Simulation summary

r2SCAN+SOC gives the (001) surface of LiTlHgTe2 (C2/m) (9.1 Å film) a conduction band minimum below the vacuum level of 3.52 eV.